Relaxed structures from a DFT study of interstitial O near the interface of SiO2 on the polar faces of 4H-SiC (model 3)

They can include metastable forms and reference structures, such as a clean host or a free molecule. Learned potentials proposed many of the starting structures, and made any amorphous part.

A periodic cell (C91H8O63Si119, charge -2), relaxed in r2SCAN:
281
Lattice="11.0972 0 0 -0.4268 11.089 0 -0.2774 0.1456 26.3739" pbc="T T T"
C 8.028 0.791 0.643
C 4.122 4.504 0.585
C 3.271 7.49 0.577
C 5.507 9.649 0.649
C 0.025 0.052 0.712
C 5.024 1.53 0.671
C 1.953 2.187 0.724
C 10.127 3.015 0.715
C 7.135 3.77 0.654
C 1.153 5.223 0.735
C 6.315 6.723 0.724
C 9.299 5.967 0.778
C 0.333 8.172 0.78
C 8.514 8.985 0.788
C 2.408 10.411 0.812
Si 3.71 2.755 1.223
Si 9.765 1.266 1.266
Si 6.732 2.03 1.297
Si 0.724 3.498 1.332
Si 8.848 4.243 1.319
Si 5.854 4.999 1.28
Si 2.864 5.741 1.265
Si 8.032 7.208 1.329
Si 5.015 7.949 1.293
Si 7.18 10.181 1.342
Si 4.182 10.89 1.268
Si -0.104 6.457 1.368
Si 2.027 8.663 1.373
Si 10.228 9.447 1.395
Si 1.611 0.545 1.589
C 3.716 2.765 3.133
C 5.862 5.003 3.146
C 9.72 1.275 3.183
C 6.724 2.024 3.168
C 0.745 3.497 3.218
C 8.851 4.235 3.204
C 2.885 5.732 3.167
C -0.096 6.458 3.244
C 8.019 7.217 3.21
C 5.009 7.949 3.182
C 7.176 10.151 3.192
C 4.164 10.891 3.167
C 2.041 8.669 3.25
C 10.175 9.422 3.265
C 1.586 0.537 3.361
Si 6.314 0.286 3.818
Si 8.426 2.506 3.848
Si 5.439 3.28 3.788
Si 2.461 3.997 3.841
Si 7.574 5.476 3.828
Si 4.586 6.222 3.824
Si 6.726 8.434 3.838
Si 3.315 1.044 3.854
Si 0.302 1.79 3.898
Si 10.563 4.732 3.861
Si 1.614 6.946 3.872
Si 9.726 7.695 3.873
Si 3.745 9.182 3.873
Si 0.764 9.888 3.936
Si 8.877 10.65 3.862
C 5.464 3.354 5.624
C 6.375 0.225 5.652
C 3.22 1.016 5.681
C 8.419 2.507 5.735
C 2.471 3.992 5.734
C 7.588 5.483 5.724
C 4.587 6.237 5.721
C 6.732 8.413 5.732
C 0.3 1.788 5.777
C 10.571 4.737 5.751
C 1.615 6.954 5.761
C 9.722 7.692 5.763
C 3.746 9.196 5.757
C 0.753 9.89 5.808
C 8.884 10.639 5.755
Si 5.867 4.998 6.328
Si 1.591 0.55 6.386
Si 9.694 1.291 6.378
Si 6.634 1.997 6.39
Si 3.809 2.704 6.404
Si 0.77 3.51 6.379
Si 8.855 4.228 6.352
Si 2.892 5.709 6.369
Si -0.091 6.461 6.383
Si 8.012 7.194 6.363
Si 5.008 7.957 6.365
Si 2.057 8.681 6.403
Si 10.148 9.41 6.406
Si 7.168 10.137 6.351
Si 4.192 10.996 6.418
O 5.031 1.545 7.023
C 8.88 4.264 8.242
C 5.865 4.975 8.236
C 1.614 0.553 8.3
C 9.74 1.271 8.263
C 6.851 2.049 8.331
C 3.651 2.848 8.341
C 0.742 3.517 8.278
C 2.879 5.744 8.269
C -0.09 6.476 8.28
C 8.016 7.201 8.254
C 5.02 7.917 8.264
C 2.022 8.67 8.301
C 10.146 9.416 8.304
C 7.159 10.141 8.26
C 4.14 10.786 8.354
Si 5.01 1.539 8.785
Si -0.091 0.058 8.924
Si 8.039 0.784 8.886
Si 2.022 2.297 8.937
Si 10.139 3.005 8.871
Si 7.179 3.759 8.858
Si 4.138 4.506 8.905
Si 1.182 5.238 8.906
Si 9.305 5.98 8.877
Si 6.307 6.697 8.863
Si 3.306 7.448 8.916
Si 0.33 8.192 8.938
Si 8.44 8.918 8.914
Si 5.444 9.636 8.903
Si 2.456 10.385 8.935
C 7.162 3.77 10.73
C 8.012 0.757 10.765
C 4.993 1.537 10.759
C 10.143 2.993 10.765
C 4.15 4.505 10.809
C 1.177 5.24 10.821
C 9.32 5.983 10.774
C 6.319 6.715 10.756
C 3.299 7.44 10.842
C 8.458 8.902 10.842
C 5.455 9.644 10.797
C 2.442 10.405 10.839
C -0.113 0.062 10.851
C 2.03 2.284 10.855
C 0.337 8.208 10.873
Si 6.712 2.019 11.275
Si 8.877 4.248 11.321
Si 5.876 4.991 11.325
Si 9.668 1.289 11.434
Si 0.736 3.514 11.42
Si 8.024 7.159 11.436
Si 5.026 7.922 11.398
Si 7.159 10.134 11.402
Si 4.173 10.903 11.382
Si 1.603 0.558 11.454
Si 3.766 2.774 11.454
Si 2.873 5.707 11.478
Si -0.086 6.478 11.463
Si 2.049 8.7 11.499
Si 10.15 9.437 11.513
C 6.72 2.002 13.103
C 5.858 4.995 13.149
C 8.909 4.26 13.152
C 1.605 0.592 13.347
C 0.709 3.524 13.312
C 5.028 7.885 13.283
C 7.143 10.111 13.285
C 4.19 10.885 13.287
C 9.618 1.303 13.372
C -0.062 6.492 13.395
C 8.029 7.114 13.377
C 3.792 2.788 13.467
C 2.863 5.684 13.453
C 2.08 8.723 13.45
C 10.156 9.464 13.493
Si 6.322 0.339 13.774
Si 3.365 1.03 13.924
Si 0.241 1.799 13.856
Si 8.285 2.656 13.868
Si 5.647 3.302 13.898
Si 10.517 4.765 13.893
Si 7.539 5.27 13.898
Si 4.63 6.146 13.872
Si 6.741 8.355 13.856
Si 2.393 3.92 14.05
Si 1.648 6.998 14.043
Si 9.716 7.688 14.022
Si 3.855 9.168 13.97
Si 8.78 10.665 14.008
Si 0.806 9.996 14.079
C 7.168 3.73 15.127
O 6.435 0.55 15.401
O 0.094 1.87 15.476
O 10.228 4.838 15.536
O 4.834 5.955 15.495
H 9.704 7.652 15.508
O 6.704 8.25 15.489
O 3.424 0.852 15.557
O 4.22 9.143 15.617
O 2.051 3.65 15.7
O 1.76 7.185 15.695
O 1.009 10.244 15.738
O 8.461 10.682 15.655
H 7.174 3.717 16.212
Si 1.019 2.653 16.533
Si 5.546 8.748 16.503
Si 7.103 11.101 16.453
Si 2.397 0.174 16.598
Si 10.52 4.882 17.115
Si 4.703 6.057 17.084
Si 1.859 6.755 17.244
O 6.299 9.952 17.297
O 1.708 1.451 17.358
O 7.896 1.205 17.469
O 0.007 3.43 17.537
O 3.175 5.878 17.53
O 5.209 7.539 17.531
O 0.587 5.873 17.552
O 5.509 4.866 17.806
O 2.726 10.536 17.82
O 9.318 5.49 18.03
O 1.824 7.864 18.426
Si 7.595 1.667 18.961
O 7.037 3.183 19.026
Si 5.722 4.104 19.208
Si 9.631 6.265 19.445
O 10.503 7.652 19.439
Si 2.582 10.531 19.427
O 4.467 3.169 19.628
O 6.52 0.685 19.693
Si 0.909 8.223 19.724
O 8.992 1.605 19.779
O 1.155 9.835 19.846
O 3.834 9.617 19.925
O 8.18 6.665 20.019
O 3.065 0.936 20.073
O 5.971 5.22 20.35
O 10.435 5.167 20.348
O 5.891 7.877 20.51
Si 3.846 2.18 20.764
Si 6.772 6.551 20.793
Si 4.781 8.932 21.043
O 1.358 7.628 21.174
Si 6.276 0.604 21.307
Si 9.053 1.689 21.386
O 5.024 1.547 21.681
O 2.915 3.052 21.747
O 9.417 3.187 21.822
Si 10.361 4.494 21.815
O 5.582 10.161 21.754
O 10.124 0.651 21.986
O 7.601 1.242 21.978
O 3.82 8.116 22.039
O 2.784 5.698 22.082
Si 2.467 7.275 22.305
O 0.693 4.137 22.447
O 7.1 6.382 22.37
Si 2.297 4.254 22.63
O 9.643 5.577 22.75
O 8.738 9.631 23.227
Si 8.256 5.992 23.425
Si 9.497 11.052 23.433
O 2.008 7.605 23.854
O -0.129 11.02 24.088
O 2.717 4.186 24.2
O 8.663 7.278 24.289
O 9.015 0.836 24.429
Si 8.054 8.742 24.401
O 7.792 4.885 24.468
O 6.447 8.624 24.487
O 7.122 2.427 24.636
O 5.291 4.162 24.582
O 5.958 11.102 24.636
O 4.064 6.413 24.73
O 3.96 9.112 24.66
Si 3.924 4.833 25.108
Si 3.163 7.74 25.056
Si 7.584 0.995 25.178
Si 6.761 3.876 25.188
Si 5.382 9.677 25.18
Si 0.815 0.389 25.547
O 1.354 1.965 25.671
O 8.551 9.434 25.758
O 1.737 10.54 25.757
H 4.752 1.658 25.947
H 9.883 3.186 25.991
H 0.821 5.364 26.01
H 6.059 6.885 26.004
H 9.067 6.122 26.064
H 0.058 8.326 26.056

A periodic cell (C91H8O63Si119, charge +2), relaxed in r2SCAN:
281
Lattice="11.0972 0 0 -0.4268 11.089 0 -0.2774 0.1456 26.3739" pbc="T T T"
C 8.055 0.77 0.641
C 4.142 4.484 0.585
C 3.293 7.472 0.58
C 0.058 0.036 0.726
C 5.047 1.508 0.669
C 1.976 2.165 0.717
C 10.155 2.993 0.693
C 7.154 3.748 0.651
C 1.177 5.208 0.73
C 6.33 6.696 0.74
C 5.526 9.631 0.662
C 9.321 5.953 0.765
C 0.353 8.159 0.771
C 8.53 8.972 0.787
C 2.432 10.396 0.822
Si 9.792 1.244 1.237
Si 3.729 2.735 1.188
Si 2.889 5.728 1.241
Si 6.761 2.005 1.26
Si 0.747 3.481 1.302
Si 8.874 4.223 1.269
Si 5.868 4.965 1.265
Si -0.084 6.444 1.341
Si 8.052 7.197 1.295
Si 5.028 7.927 1.276
Si 7.193 10.17 1.337
Si 4.206 10.868 1.254
Si 2.047 8.643 1.353
Si 10.248 9.432 1.376
Si 1.64 0.529 1.594
C 3.731 2.74 3.127
C 9.75 1.259 3.176
C 6.752 1.991 3.158
C 0.77 3.482 3.206
C 8.889 4.213 3.173
C 5.885 4.959 3.181
C 2.905 5.716 3.174
C -0.076 6.447 3.235
C 8.041 7.212 3.19
C 5.027 7.924 3.192
C 7.185 10.144 3.219
C 4.183 10.871 3.182
C 2.056 8.653 3.251
C 10.195 9.412 3.265
C 1.631 0.529 3.392
Si 5.449 3.203 3.735
Si 6.318 0.272 3.814
Si 8.462 2.489 3.793
Si 2.477 3.984 3.8
Si 10.594 4.721 3.825
Si 7.634 5.469 3.751
Si 4.601 6.202 3.798
Si 6.743 8.417 3.82
Si 3.756 9.156 3.844
Si 8.897 10.637 3.847
Si 3.357 1.032 3.861
Si 0.329 1.778 3.881
Si 1.627 6.934 3.856
Si 9.746 7.686 3.853
Si 0.782 9.874 3.926
C 5.457 3.188 5.638
C 6.314 0.263 5.718
C 8.457 2.493 5.709
C 2.482 3.99 5.72
C 10.605 4.728 5.731
C 7.649 5.465 5.652
C 6.734 8.409 5.729
C 3.343 1.041 5.763
C 0.337 1.778 5.772
C 4.628 6.179 5.77
C 1.63 6.941 5.761
C 9.728 7.683 5.76
C 3.751 9.157 5.753
C 0.772 9.892 5.809
C 8.881 10.633 5.751
Si 5.954 4.905 6.013
Si 6.753 1.972 6.303
Si 3.754 2.771 6.35
Si 8.914 4.217 6.309
Si 8.015 7.191 6.346
Si 1.622 0.545 6.393
Si 9.733 1.266 6.367
Si 0.778 3.5 6.37
Si 2.89 5.701 6.377
Si -0.086 6.456 6.377
Si 5.034 7.937 6.371
Si 2.048 8.664 6.407
Si 10.154 9.405 6.401
Si 7.172 10.13 6.355
Si 4.181 10.887 6.371
O 6.281 4.555 7.773
C 6.746 1.946 8.205
C 8.939 4.226 8.211
C 7.986 7.182 8.249
C 1.609 0.558 8.293
C 9.729 1.267 8.251
C 3.755 2.806 8.252
C 0.785 3.514 8.271
C 2.813 5.767 8.277
C -0.12 6.482 8.276
C 4.962 8.007 8.269
C 2.018 8.691 8.303
C 10.142 9.416 8.298
C 7.158 10.115 8.254
C 4.152 10.922 8.26
C 5.528 5.314 8.593
Si 7.361 3.549 8.816
Si 10.995 0.052 8.937
Si 8.036 0.731 8.864
Si 5.003 1.551 8.886
Si 2.042 2.275 8.929
Si 10.195 2.977 8.877
Si 1.122 5.251 8.935
Si 9.283 5.978 8.896
Si 8.451 8.915 8.929
Si 5.429 9.717 8.904
Si 2.45 10.415 8.928
Si 3.928 4.489 9.032
Si 6.299 6.941 8.993
Si 3.269 7.474 8.955
Si 0.316 8.202 8.958
C 7.12 3.786 10.628
C 7.988 0.781 10.733
C 10.969 0.075 10.846
C 4.968 1.556 10.764
C 2.026 2.298 10.838
C 10.131 3.003 10.753
C 1.143 5.258 10.832
C 9.292 6.003 10.775
C 6.295 6.775 10.832
C 8.441 8.919 10.843
C 5.422 9.678 10.785
C 2.438 10.421 10.821
C 4.076 4.504 10.877
C 3.275 7.45 10.861
C 0.317 8.222 10.878
Si 6.693 2.024 11.284
Si 8.87 4.27 11.312
Si 5.834 5.016 11.323
Si 9.653 1.301 11.443
Si 0.719 3.527 11.438
Si 7.138 10.152 11.411
Si 4.146 10.912 11.418
Si 1.586 0.569 11.462
Si 3.725 2.774 11.528
Si 2.817 5.736 11.546
Si -0.111 6.499 11.494
Si 8.024 7.189 11.491
Si 4.981 7.967 11.451
Si 2.023 8.72 11.522
Si 10.135 9.453 11.539
C 6.698 2.025 13.085
C 8.877 4.271 13.125
C 5.838 5.005 13.13
C 1.585 0.608 13.339
C 0.686 3.536 13.309
C 5 7.91 13.306
C 7.121 10.13 13.276
C 4.169 10.909 13.294
C 9.592 1.318 13.36
C -0.086 6.508 13.408
C 8.01 7.132 13.401
C 2.057 8.748 13.448
C 3.77 2.796 13.483
C 2.836 5.702 13.481
C 10.133 9.48 13.494
Si 6.306 0.357 13.787
Si 0.218 1.812 13.866
Si 8.265 2.671 13.867
Si 5.63 3.319 13.909
Si 10.485 4.776 13.906
Si 7.517 5.281 13.902
Si 4.614 6.159 13.899
Si 6.717 8.378 13.884
Si 3.336 1.039 13.956
Si 3.826 9.192 14.005
Si 8.758 10.681 14.022
Si 2.359 3.932 14.083
Si 1.626 7.028 14.079
Si 9.7 7.708 14.056
Si 0.782 10.016 14.097
C 7.148 3.743 15.116
O 6.44 0.599 15.392
O 0.061 1.879 15.473
O 10.151 4.827 15.522
O 4.867 5.946 15.496
H 9.692 7.681 15.537
O 6.676 8.281 15.502
O 3.396 0.851 15.57
O 4.2 9.181 15.625
O 8.433 10.696 15.647
O 2.016 3.645 15.7
O 1.763 7.252 15.701
O 0.982 10.264 15.734
H 7.155 3.734 16.201
Si 5.519 8.775 16.532
Si 7.09 11.136 16.476
Si 2.37 0.176 16.632
Si 0.977 2.656 16.555
Si 10.47 4.896 17.115
Si 4.696 6.056 17.101
Si 1.846 6.766 17.252
O 6.267 9.991 17.296
O 1.672 1.456 17.364
O 7.901 1.239 17.467
O -0.041 3.443 17.528
O 0.558 5.886 17.463
O 3.153 5.862 17.473
O 5.17 7.554 17.527
O 5.507 4.882 17.824
O 2.699 10.527 17.832
O 9.288 5.514 18.029
O 1.822 7.839 18.452
Si 7.605 1.687 18.975
O 7.04 3.198 19.024
Si 5.72 4.107 19.231
O 10.497 7.645 19.438
Si 9.608 6.271 19.462
Si 2.576 10.525 19.452
O 4.464 3.167 19.628
O 6.54 0.686 19.692
Si 0.895 8.215 19.746
O 9.006 1.622 19.781
O 3.835 9.611 19.921
O 1.152 9.823 19.863
O 8.165 6.672 20.039
O 3.068 0.933 20.079
O 10.414 5.155 20.34
O 5.967 5.213 20.379
O 5.868 7.867 20.521
Si 3.856 2.175 20.771
Si 6.759 6.553 20.814
Si 4.773 8.935 21.051
O 1.339 7.609 21.192
Si 6.291 0.598 21.306
Si 9.068 1.687 21.389
O 5.045 1.55 21.68
O 2.93 3.042 21.765
O 9.422 3.18 21.849
Si 10.361 4.489 21.811
O 5.582 10.159 21.762
O 10.152 0.651 21.984
O 7.626 1.214 21.99
O 2.81 5.695 22.097
O 3.802 8.138 22.06
Si 2.466 7.268 22.301
O 0.7 4.146 22.441
O 7.098 6.401 22.396
Si 2.3 4.251 22.619
O 9.65 5.573 22.756
O 8.753 9.623 23.233
Si 8.269 5.999 23.423
Si 9.525 11.039 23.414
O 2.019 7.577 23.872
O -0.105 10.985 24.093
O 2.709 4.188 24.209
O 8.688 7.267 24.321
O 9.064 0.816 24.449
Si 8.08 8.731 24.401
O 7.796 4.904 24.492
O 6.473 8.603 24.52
O 7.165 2.415 24.646
O 5.295 4.117 24.59
O 3.972 9.105 24.683
O 5.978 11.092 24.652
O 4.108 6.402 24.754
Si 3.185 7.721 25.033
Si 3.934 4.816 25.079
Si 7.621 0.974 25.154
Si 6.778 3.865 25.162
Si 5.404 9.662 25.169
Si 0.841 0.368 25.532
O 1.379 1.944 25.68
O 8.565 9.441 25.77
O 1.768 10.53 25.777
H 4.774 1.626 25.943
H 9.92 3.155 25.968
H 0.854 5.352 26.003
H 9.088 6.123 26.049
H 6.06 6.843 26.018
H 0.079 8.315 26.047

A periodic cell (C91H8O63Si119), relaxed in r2SCAN:
281
Lattice="11.0972 0 0 -0.4268 11.089 0 -0.2774 0.1456 26.3739" pbc="T T T"
C 3.274 7.489 0.547
C 8.043 0.783 0.63
C 7.142 3.76 0.634
C 4.125 4.496 0.558
C 5.516 9.659 0.627
C 0.045 0.046 0.729
C 5.033 1.524 0.656
C 1.958 2.179 0.713
C 10.136 3.002 0.692
C 1.14 5.214 0.691
C 6.318 6.713 0.708
C 9.303 5.965 0.76
C 0.337 8.17 0.774
C 8.518 8.987 0.785
C 2.421 10.409 0.823
Si 9.778 1.257 1.248
Si 3.712 2.748 1.18
Si 5.856 4.982 1.248
Si 2.849 5.736 1.196
Si 5.02 7.958 1.236
Si 6.749 2.018 1.257
Si 0.728 3.494 1.306
Si 8.859 4.234 1.275
Si -0.103 6.452 1.345
Si 8.035 7.209 1.295
Si 7.179 10.185 1.336
Si 4.195 10.887 1.255
Si 2.034 8.655 1.353
Si 10.235 9.442 1.389
Si 1.631 0.542 1.6
C 6.744 2.005 3.139
C 3.712 2.752 3.106
C 5.859 4.98 3.14
C 2.856 5.725 3.094
C 5.016 7.97 3.116
C 9.736 1.27 3.178
C 0.751 3.494 3.205
C 8.869 4.225 3.168
C -0.099 6.455 3.233
C 8.024 7.224 3.181
C 2.044 8.662 3.244
C 7.171 10.16 3.214
C 4.174 10.892 3.177
C 10.182 9.421 3.269
C 1.619 0.539 3.393
Si 5.433 3.212 3.717
Si 4.541 6.257 3.686
Si 6.308 0.293 3.825
Si 8.445 2.504 3.804
Si 2.465 4.002 3.791
Si 10.571 4.73 3.842
Si 7.611 5.48 3.754
Si 6.724 8.428 3.812
Si 3.749 9.171 3.838
Si 3.348 1.048 3.868
Si 0.317 1.79 3.891
Si 1.611 6.938 3.852
Si 9.727 7.692 3.865
Si 0.773 9.882 3.934
Si 8.884 10.648 3.857
C 4.529 6.276 5.513
C 5.448 3.205 5.591
C 7.604 5.472 5.65
C 6.311 0.291 5.727
C 8.444 2.506 5.712
C 2.475 4.001 5.71
C 10.573 4.731 5.745
C 6.724 8.419 5.718
C 3.751 9.172 5.746
C 3.339 1.052 5.765
C 0.329 1.785 5.776
C 1.614 6.939 5.757
C 9.714 7.685 5.765
C 0.769 9.895 5.812
C 8.874 10.641 5.755
Si 5.836 4.992 5.881
Si 6.732 2.026 6.325
Si 8.859 4.232 6.344
Si 5.02 7.907 6.341
Si 1.621 0.551 6.401
Si 9.72 1.279 6.377
Si 3.763 2.791 6.358
Si 0.77 3.513 6.38
Si 2.92 5.717 6.357
Si -0.093 6.457 6.388
Si 7.994 7.187 6.362
Si 2.052 8.659 6.406
Si 10.148 9.407 6.408
Si 7.161 10.14 6.363
Si 4.18 10.893 6.378
O 5.39 5.184 7.394
C 6.726 2.02 8.226
C 8.876 4.241 8.24
C 1.617 0.551 8.299
C 9.723 1.275 8.258
C 3.762 2.788 8.265
C 0.776 3.51 8.277
C 2.904 5.711 8.291
C -0.087 6.468 8.286
C 8.007 7.184 8.264
C 5.028 7.896 8.268
C 2.049 8.664 8.304
C 10.153 9.412 8.304
C 7.162 10.128 8.258
C 4.173 10.887 8.268
C 5.886 4.971 8.68
Si 10.998 0.053 8.934
Si 8.012 0.773 8.864
Si 5.013 1.536 8.889
Si 2.057 2.279 8.927
Si 10.16 3 8.88
Si 7.203 3.708 8.925
Si 1.191 5.24 8.926
Si 9.302 5.972 8.9
Si 3.319 7.422 8.946
Si 8.452 8.906 8.928
Si 5.447 9.64 8.889
Si 2.467 10.394 8.924
Si 6.338 6.749 9.026
Si 0.34 8.189 8.953
Si 4.119 4.469 9.058
C 8.001 0.767 10.744
C -0.112 0.062 10.849
C 4.996 1.538 10.784
C 2.047 2.281 10.845
C 10.151 2.993 10.767
C 7.176 3.743 10.779
C 1.172 5.242 10.836
C 9.313 5.981 10.795
C 5.441 9.648 10.785
C 2.458 10.401 10.825
C 4.104 4.475 10.922
C 6.332 6.748 10.877
C 3.305 7.425 10.87
C 0.34 8.207 10.88
C 8.461 8.902 10.851
Si 6.724 2.011 11.33
Si 9.668 1.29 11.437
Si 0.743 3.513 11.432
Si 8.89 4.244 11.358
Si 5.867 4.987 11.38
Si 7.155 10.134 11.404
Si 4.172 10.89 11.413
Si 1.607 0.553 11.455
Si 3.749 2.762 11.538
Si 2.852 5.705 11.549
Si -0.088 6.479 11.486
Si 8.04 7.168 11.505
Si 5.018 7.934 11.457
Si 2.053 8.693 11.517
Si 10.153 9.437 11.529
C 6.718 1.992 13.138
C 8.915 4.255 13.178
C 5.86 4.987 13.195
C 1.606 0.587 13.342
C 0.715 3.518 13.317
C 5.021 7.892 13.325
C 7.14 10.109 13.283
C 4.188 10.882 13.301
C 9.616 1.298 13.364
C -0.061 6.493 13.409
C 8.041 7.116 13.429
C 3.792 2.771 13.511
C 2.857 5.684 13.502
C 2.078 8.724 13.463
C 10.154 9.463 13.496
Si 6.32 0.327 13.803
Si 0.24 1.794 13.861
Si 8.292 2.649 13.894
Si 5.653 3.294 13.947
Si 10.525 4.765 13.916
Si 7.547 5.264 13.939
Si 4.631 6.147 13.918
Si 6.741 8.357 13.89
Si 3.358 1.017 13.956
Si 3.848 9.168 14.012
Si 8.778 10.663 14.016
Si 2.386 3.912 14.09
Si 1.643 7.002 14.081
Si 9.728 7.691 14.06
Si 0.8 9.995 14.09
C 7.182 3.716 15.159
O 6.431 0.535 15.421
O 0.081 1.86 15.473
O 10.237 4.843 15.548
O 4.857 5.961 15.528
H 9.747 7.675 15.543
O 6.7 8.275 15.517
O 3.41 0.827 15.577
O 4.214 9.159 15.648
O 2.033 3.631 15.722
O 1.74 7.199 15.721
O 0.989 10.24 15.739
O 8.456 10.684 15.653
H 7.196 3.703 16.244
Si 5.542 8.764 16.542
Si 7.11 11.105 16.479
Si 2.377 0.156 16.623
Si 0.991 2.635 16.554
Si 10.514 4.877 17.136
Si 4.712 6.066 17.122
Si 1.855 6.75 17.27
O 6.304 9.964 17.328
O 1.68 1.432 17.37
O 7.911 1.218 17.472
O -0.031 3.408 17.542
O 3.179 5.881 17.535
O 0.605 5.837 17.571
O 5.206 7.554 17.559
O 5.524 4.881 17.837
O 2.707 10.516 17.833
O 9.311 5.504 18.027
O 1.813 7.862 18.441
Si 7.61 1.674 18.97
O 7.051 3.187 19.033
Si 5.733 4.102 19.233
O 10.49 7.656 19.438
Si 2.577 10.524 19.445
Si 9.618 6.271 19.451
O 4.477 3.16 19.631
O 6.539 0.683 19.695
Si 0.892 8.225 19.735
O 9.009 1.611 19.784
O 3.835 9.612 19.925
O 1.149 9.833 19.866
O 8.168 6.666 20.021
O 3.072 0.931 20.076
O 10.42 5.166 20.346
O 5.977 5.204 20.389
O 5.878 7.864 20.514
Si 3.858 2.171 20.767
Si 6.768 6.55 20.806
Si 4.778 8.928 21.044
O 1.337 7.616 21.179
Si 6.29 0.594 21.308
Si 9.065 1.691 21.39
O 5.04 1.541 21.684
O 2.926 3.042 21.75
O 9.408 3.192 21.838
Si 10.358 4.493 21.813
O 5.585 10.152 21.757
O 10.153 0.665 21.989
O 7.622 1.218 21.987
O 3.808 8.12 22.042
O 2.789 5.693 22.076
Si 2.461 7.268 22.291
O 0.695 4.13 22.435
O 7.113 6.407 22.385
Si 2.296 4.247 22.611
O 9.661 5.582 22.761
O 8.748 9.638 23.227
Si 8.275 6.009 23.425
Si 9.52 11.052 23.422
O 2.007 7.595 23.849
O -0.112 10.993 24.097
O 2.714 4.185 24.19
O 8.685 7.286 24.308
O 9.055 0.838 24.439
Si 8.069 8.748 24.398
O 7.8 4.906 24.477
O 6.462 8.622 24.491
O 7.153 2.429 24.625
O 5.299 4.148 24.563
O 3.968 9.118 24.648
O 5.978 11.108 24.616
O 4.084 6.414 24.72
Si 3.172 7.74 25.021
Si 3.932 4.83 25.069
Si 5.394 9.686 25.148
Si 7.611 0.991 25.151
Si 6.773 3.877 25.157
Si 0.827 0.38 25.544
O 1.351 1.96 25.671
O 8.548 9.457 25.763
O 1.757 10.546 25.772
H 4.761 1.638 25.931
H 9.903 3.16 25.968
H 0.771 5.347 25.969
H 9.075 6.128 26.046
H 6.066 6.855 25.987
H 0.058 8.327 26.05
